| Compound | Symmetry | Method | Partial DOS of Y 4d states at EF per eV and Y atom | Partial DOS of Hf 5d states at EF per eV and Hf atom | Partial DOS of As 4s states at EF per eV and As atom | Partial DOS of As 4p states at EF per eV and As atom |
|---|---|---|---|---|---|---|
| Y2HfAs3 | P-3m1 | r²SCAN | 0.23 | 0.72 | 0.003 | 0.080 |